Calculated properties

Formula	Case	Functional	Remark	Result
bare Pt(111)	reaction Ta(NMe2)5 → Ta(NMe2)4* + NMe2* (dissociative adsorption), 1.07 nm² cell	rev-vdW-DF2//r²SCAN+rVV10	r2SCAN+rVV10 missed its lab check on barriers; a higher saddle may lie on the way; crowded by its periodic images; its electronic state is in doubt; the saddle covers only a later part of the step; the saddle covers only part of the step; the saddle may be that of another motion	reverse activation energy, taken as the largest rise from a minimum to a saddle point 0.22 eV
a-SiO2 surface, OH coverage 4.1 nm⁻²	etch step (*O)SiF3 + HF(g) + H2O(g) → *OH + H2O(g) + SiF4(g) (HF breaking the last Si-O back bond, with H2O as the proton's relay; once the site has reacted with 1 HF), at a site where one Si atom starts bonded to F at 1.56, F at 1.57, F at 1.57, O at 1.59 Å, 1.45 nm² cell	RPBE//r²SCAN+rVV10	r2SCAN+rVV10 missed its lab check on barriers; a barrierless path may exist; one patch of a glass that a learned potential made; one site of one small amorphous model; the surface is metastable, as it has a lower form	Ea,rev (from the adsorbed products) 0.56 eV
otherwise clean Si(001)-2×1	reaction AsH* → As* + H* (decomposition of an adsorbed fragment; the group's H moves to a surface Si atom that is two bonds from its site) bridging the two atoms of one dimer (Si and Si), 2.36 nm² cell	r²SCAN+rVV10	this method missed its lab check on barriers; a spin crossing wasn't calculated; its electronic state is in doubt; the path was followed in a higher electronic state	Ea,rev 0.90 eV
threefold-coordinated Si atom bonded to one Ge, one O and one Si near the interface of SiO2 with Si0.5Ge0.5(001) pseudomorphically strained to Si	0.7 Å into the Si0.5Ge0.5 from interface 2, total charge -1, reaction: Si-H + H in a bond of the channel → bare Si + H2	HISS	one path at one site in one model; the bonds that change differ from those named; the products have a lower arrangement; the same calculation in HSE06 missed its lab check	Ea,rev 0.25 eV; ΔE_rxn 1.13 eV
a Ge dangling bond (backed by two Ge and one O) near the interface of HfO2 on Ge(001)	0.4 Å into the Ge from interface 2, the lower (001) face of Ge against HfO2, total charge -1, reaction: Ge-H + H in a bond of the channel → bare Ge + H2	r²SCAN	one path at one site in one model; the bonds that change differ from those named; may include a change elsewhere in the stack; an end point may not be fully relaxed; the products have a lower arrangement; not checked against measurements	Ea,rev 1.28 eV
clean (110)-oriented GaP surface	reaction Mg (adatom) + Ga (top layer) → Mg (top layer) + Ga (adatom) (an adatom's exchange into the top layer), 1.25 nm² cell	ωB97M-V//r²SCAN+rVV10	not checked against measurements	Ea,rev 1.16 eV
fluorinated monoclinic HfO2(-111), with 18.3 F per nm²	etch step HBr(g) → Br (on 1 Hf) + H (on 1 O), with the surface's Hf-F and Hf-F formed, and O-Hf and Hf-F parted (HBr splitting its H-Br bond, starting over Hf and O), 1.31 nm² cell	RPBE//r²SCAN+rVV10	not checked against measurements; a higher saddle may lie on the way; the saddle covers only a later part of the step; the saddle covers only part of the step; the surface is metastable, as it has a lower form	reverse reaction barrier -0.07 eV
F-covered Mo(110) (8.0 F atoms per nm² on the terrace)	etch step *MoF5 + *F → MoF6(g) (the Mo is an adatom, and takes F from the terrace), 1.12 nm² cell	rev-vdW-DF2//r²SCAN+rVV10	not checked against measurements; a higher saddle may lie on the way; a lower path may exist; the product is barely a minimum; the saddle may be that of another motion	Ea,rev (from the adsorbed products) 0.01 eV
otherwise unpassivated Al0.5Ga0.5N(10-10) surface	reaction NH3(g) + CH3* → NH2* + CH4(g) (exchange with a surface group; the molecule's H atom bonds to the surface group's C atom, and the rest of the molecule stays on the surface) at a surface Ga atom, a neighbouring N bears H, 1.27 nm² cell	r²SCAN+rVV10	not checked against measurements; a higher saddle may lie on the way; one random arrangement of the alloy; the barrier may be largely the molecule's release from another site; the saddle covers only a later part of the step; the saddle covers only part of the step	activation energy of the reverse reaction starting from the adsorbed products 0.56 eV
Ga DB (As_2O back-bonded) near Al2O3/In0.5Ga0.5As(001) with cation termination	0.5 Å into the In0.5Ga0.5As from interface 1, the upper cation-terminated (001) face of In0.5Ga0.5As against Al2O3, total charge 0, reaction: among the atoms of Ga-H + HCl, a step that breaks Cl-H and forms In-Cl, Al-O and H-H	r²SCAN+rVV10	one path at one site in one model; a more direct path may be much lower; the H2 is bound to the site; the products have a lower arrangement; not checked against measurements	Ea,rev 0.06 eV
W(110), with half a layer of O in threefold hollows (2×1)	reaction Hf(NMe2)4 → Hf(NMe2)3* + NMe2* (dissociative adsorption), 1.13 nm² cell	RPBE//r²SCAN+rVV10	r2SCAN+rVV10 missed its lab check on barriers; a higher saddle may lie on the way; a lower path may exist; crowded by its periodic images; the saddle covers only a later part of the step; the saddle covers only part of the step	Ea,rev 0.07 eV
clean GaSb(110) surface	etch step *GaCl + HCl(g) → *GaCl-Cl + H (on 1 Sb) (HCl splitting its H-Cl bond; once the site has reacted with 1 HCl), 1.58 nm² cell	r²SCAN+rVV10	not checked against measurements; a higher saddle may lie on the way; other bonds change too; the product isn't quite the equation's; the saddle covers only a later part of the step; the saddle covers only part of the step	Ea,rev 0.61 eV
clean GaAs(110) surface	etch step *GaCl + Cl2(g) → *GaCl-Cl + Cl (on 1 As), where Cl is shared with Ga (Cl2 splitting its Cl-Cl bond; once the site has reacted with 1 Cl2), 1.35 nm² cell	rev-vdW-DF2//r²SCAN+rVV10	not checked against measurements; a barrierless path may exist; a higher saddle may lie on the way; a lower path may exist; the molecule first splits at other atoms; the saddle covers only a later part of the step; the saddle covers only part of the step	Ea,rev 0.25 eV
O vacancy (V_O) near the interface in La-doped HfO2 on SiO2 on Si(001)	4.8 Å into the amorphous HfO2 from interface 2, the first interface of SiO2 with HfO2, total charge 0, reaction: the O vacancy + H2 → 2 H on its cations	HSE06	one path at one site in one model; not checked against measurements	Ea,rev 2.37 eV
a Si dangling bond (backed by two Si and one Ge) near the interface of HfO2/SiO2 on Si0.5Ge0.5(001) strained to Si	0.5 Å into the Si0.5Ge0.5 from interface 1, the upper (001) face of Si0.5Ge0.5 against SiO2, total charge +1, reaction: Si-H → bare Si + H in a nearby bond	r²SCAN	one path at one site in one model; the products have a lower arrangement; a carrier stays in the bands, so the reacting atoms have another charge; the same calculation in HSE06 missed its lab check	Ea,rev 0.62 eV; ΔE_rxn 1.83 eV
clean InP(110)	etch step *InBr + Br2(g) → *InBr-Br + Br (on 1 P), where Br is shared with In (Br2 splitting its Br-Br bond; once the site has reacted with 1 Br2), 1.47 nm² cell	r²SCAN+rVV10	not checked against measurements; a higher saddle may lie on the way; a lower path may exist; the saddle covers only a later part of the step; the saddle covers only part of the step	reverse reaction barrier 0.07 eV
AlN(10-10) passivated with a single OH on every outermost Al and a single H on every outermost N	etch step *Al + *OH + HCl(g) + H2O(g) → *Al-Cl + H2O(g) + H2O(g) (HCl turning OH into H2O, with H2O as the proton's relay), 0.93 nm² cell	RPBE//r²SCAN+rVV10	not checked against measurements; a higher saddle may lie on the way; the saddle covers only a later part of the step; the saddle covers only part of the step; the surface is metastable, as it has a lower form	ΔE‡_rev (from an intermediate) 0.86 eV
Ge-centred dangling bond with Si₂Ge back-bonds near the SiO2/Si0.75Ge0.25(001) interface with Si0.75Ge0.25 at its own relaxed lattice constant	0.9 Å into the Si0.75Ge0.25 from interface 1, total charge 0, reaction: Ge-H → bare Ge + H in a nearby bond	HISS	one path at one site in one model; more than one step, with one saddle converged; the products have a lower arrangement; the same calculation in HSE06 missed its lab check	Ea,rev 0.33 eV
amorphous Si3N4 with F and NH surface densities of 4.3 and 4.3 nm⁻², respectively	etch step (*N)3SiF + HF(g) + NH3(g) → (*N)2SiF2 + *NH + NH3(g) (HF breaking the Si-N back bond, with NH3 as the proton's relay), at the Si that starts bonded to F at 1.58, N at 1.73, N at 1.77 and N at 1.80 Å, whose 1.80 Å bond breaks, 1.16 nm² cell	rev-vdW-DF2//r²SCAN+rVV10	r2SCAN+rVV10 missed its lab check on barriers; a barrierless path may exist; a higher saddle may lie on the way; a lower path may exist; its edge-sharing tetrahedra may be unusually reactive; one patch of a glass that a learned potential made; one site of one small amorphous model; the saddle covers only a later part of the step; the saddle covers only part of the step; the surface is metastable, as it has a lower form	reverse barrier height measured from the adsorbed product state 3.07 eV
Si0.5Ge0.5(100)-(2×1):H (one H per dimer atom)	etch step (*Ge)2(*GeH)SiF + HF(g) + H2O(g) → (*Ge)(*GeH)SiF2 + *GeH + H2O(g) (HF breaking the Si-Ge back bond, with H2O as the proton's relay), at the Si that starts bonded to F at 1.61, Ge at 2.38, Ge at 2.39 and Ge at 2.45 Å, whose 2.39 Å bond breaks, 1.22 nm² cell	r²SCAN+rVV10	this method missed its lab check on barriers; a higher saddle may lie on the way; one random arrangement of the alloy; the saddle covers only a later part of the step; the saddle covers only part of the step	reverse barrier height measured from the adsorbed product state 1.24 eV
amorphous Si2N2O with 1.7 NH2, 3.4 OH and 3.4 NH per nm²	etch step (*O)Si(OH)3 + H2O(g) + H2O(g) → *OH + H2O(g) + Si(OH)4(g) (H2O breaking the last Si-O back bond, with a second H2O as the proton's relay; once the site has reacted with 2 H2O), at the Si that starts bonded to O at 1.62, O at 1.63, O at 1.63 and O at 1.68 Å, whose 1.68 Å bond breaks, 1.18 nm² cell	HSE06-D3(BJ)//r²SCAN+rVV10	r2SCAN+rVV10 missed its lab check on barriers; a higher saddle may lie on the way; its edge-sharing tetrahedra may be unusually reactive; one patch of a glass that a learned potential made; one site of one small amorphous model; the saddle covers only a later part of the step; the saddle covers only part of the step; the surface is metastable, as it has a lower form	reverse barrier height measured from the adsorbed product state 2.37 eV
(111)B-oriented InAs with a clean 2×2 surface	reaction Al(CH3)3(g) → Al(CH3)2* + CH3* (dissociative adsorption) at two atoms of one trimer (bare As and bare As), 1.92 nm² cell	HSE06-D3(BJ)//r²SCAN+rVV10	r2SCAN+rVV10 missed its lab check on barriers; other bonds change too	Ea,rev 0.10 eV
Ge(001)-(2×1):H surface, apart from the reacting sites	reaction BCl2* + H* → BCl* + HCl(g) (elimination from an adsorbed fragment; the group's Cl leaves with the other site's H, and its B atom bonds to that site) at the two atoms of one dimer (Ge-BCl2 and Ge-H), 2.56 nm² cell	RPBE//r²SCAN+rVV10	not checked against measurements; other bonds change too	activation energy of the reverse reaction starting from the adsorbed products 0.43 eV
fluorinated monoclinic ZrO2(-111), with 18.0 F per nm²	etch step HCl(g) → Cl (on 1 Zr) + H (on 1 O), with the surface's Zr-F, Zr-F and Zr-F formed, and F-Zr, Zr-F and Zr-F parted (HCl splitting its H-Cl bond, starting over Zr and O), 1.33 nm² cell	rev-vdW-DF2//r²SCAN+rVV10	not checked against measurements; a higher saddle may lie on the way; the saddle covers only a later part of the step; the saddle covers only part of the step; the surface is metastable, as it has a lower form	Ea,rev 0.02 eV
otherwise H-covered Si0.75Ge0.25(001)-2×1	reaction Ge2H6(g) → GeH3* + GeH3* (dissociative adsorption) at the two atoms of one dimer (bare Si and bare Si), 2.41 nm² cell	RPBE//r²SCAN+rVV10	r2SCAN+rVV10 missed its lab check on barriers; a lower path may exist; a structure isn't fully relaxed; one random arrangement of the alloy; other bonds change too; the product isn't quite the equation's	Ea,rev 1.66 eV
bare anatase TiO2(001) surface	etch step *TiF2 + HF(g) → *TiF2-F + H (on 1 F) (HF splitting its H-F bond; once the site has reacted with 2 HF), 1.28 nm² cell	RPBE//r²SCAN+rVV10	not checked against measurements; a barrierless path may exist; a higher saddle may lie on the way; a lower path may exist; other bonds change too; the product isn't quite the equation's; the saddle may be that of another motion; the surface is metastable, as it has a lower form	reverse reaction barrier 0.80 eV
fluorinated rutile GeO2(110), with 5.6 terminal F and 5.6 bridging F per nm²	etch step *GeF2 + *O + HF(g) + HF(g) → *GeF2-F + *O-H + HF(g) (HF splitting its H-F bond over GeF2 and O, with a second HF as the proton's relay), at a site with one Ge that starts bonded to O at 1.84, O at 1.84, O at 1.86, O at 1.86, F at 1.92 and F at 1.92 Å, 1.07 nm² cell	rev-vdW-DF2//r²SCAN+rVV10	not checked against measurements; other bonds change too; sensitive to the slab's thickness; the product isn't quite the equation's	reverse barrier height measured from the adsorbed product state 0.10 eV
oxygen vacancy near the Al2O3/Al0.25Ga0.75N(0001) interface	4.8 Å into the amorphous Al2O3 from interface 1, the Ga face, (0001), of Al0.25Ga0.75N against Al2O3, total charge 0, reaction: the O vacancy + H2 → 2 H on its cations	RPBE	one path at one site in one model; the products have a lower arrangement; not checked against measurements	Ea,rev 1.86 eV; ΔE_rxn -1.08 eV
a Si dangling bond (backed by two O and one Si) near the interface of SiO2 on Si(111)	1.4 Å into the amorphous SiO2 from interface 1, total charge 0, reaction: Si• + HCl → Si-Cl + H	RPBE	one path at one site in one model; the released atom ends up bonded, not free; more than one step, with one saddle converged; not checked against measurements	Ea,rev 1.32 eV
Ge dangling-bond centre with two Ge and one Si neighbours near the interface of SiO2 and relaxed Si0.25Ge0.75(001)	0.5 Å into the Si0.25Ge0.75 from interface 2, total charge 0, reaction: Ge-H → H in one of that atom's back bonds	HISS	one path at one site in one model; the products have a lower arrangement; the same calculation in HSE06 missed its lab check	Ea,rev 0.15 eV; ΔE_rxn 1.49 eV
vacant O site near the amorphous SiO2/monolayer MoS2 interface	8.0 Å into the amorphous SiO2 from interface 1, total charge 0, reaction: Si-Si + a free H atom → Si• + H-Si, or a bridge of H	RPBE	one path at one site in one model; may include a change elsewhere in the stack; not checked against measurements	Ea,rev 2.03 eV
β-PbF2(111)	ligand transfer F* + SiHCl(CH3)2 → Cl* + SiHF(CH3)2, which hands Cl to a top Pb atom (originally bonded to 7 F), 1.35 nm² cell	ωB97M-V//r²SCAN+rVV10	r2SCAN+rVV10 missed its lab check on barriers; may include a rearrangement of the surface	Ea,rev (from the adsorbed products) 1.23 eV